With HSE06, we obtain for Cd3Hg2S5 (cadmium mercury sulfide) [R3m] (-2% uniaxial strain along [0001]) a mean transverse strain of 0.597 %.